{"formula": "YCoGe", "sg": "P4/nmm", "case": "neutral Co-on-Y antisite, 24-atom cell, from the pure elements", "xc": "DFT-PBEsol", "formation energy [eV]": 2.99}